With r2SCAN+rVV10, we obtain for Ca10Bi4O3 [I4/mmm] a K0 of 49 GPa. Calculations on monoclinic In2Te2S [Cc, no. 9] with r2SCAN meta-GGA yield a K0 of 19 GPa.